First-principles data

MgZnF<sub>4</sub> in Cmmm, -0.75% equibiaxial strain in (001) / PBE+D4 / calculated bandgap energy: 4.72 eV
TaW<sub>2</sub>Mo<sub>3</sub>N<sub>6</sub> in P3m1 / DFT (PBEsol) / calculated bandgap energy: 0.00 eV
CdZnSnO<sub>4</sub> in Pmma / r2SCAN meta-GGA / shear modulus (VRH average): 53.76 GPa / VRH Young's modulus: 144.3 GPa / Poisson's ratio (Voigt–Reuss–Hill average): 0.342 / longitudinal sound velocity v<sub>l</sub> (polycrystalline): 5.798 km s⁻¹ / polycrystalline shear wave velocity: 2.839 km s⁻¹
TiNbN<sub>2</sub> in P4/mmm / PET-MAD-S 1.6 (machine-learned potential) / mean atomic volume: 10.2 Å3/atom
Cd<sub>4</sub>SeTe<sub>3</sub> in P3m1, +2% equibiaxial strain in (0001) / DFT (PBE) / mean atomic volume: 36.0 Å3/atom
YInAlGaO<sub>6</sub> in R3, +1% equibiaxial strain in (0001) / r2SCAN+D3(BJ)-ATM / calculated bandgap energy: 3.35 eV
HfSnO4 in Cmmm, +2.4% uniaxial strain along [001] / GLLB-SC / calculated bandgap energy: 4.75 eV
CuMg4As3 in P-6m2 / PBE+D3(BJ) (remark: doubtful: it includes the strain energy of another functional's geometry) / ΔH<sub>f</sub>: -0.18 eV/atom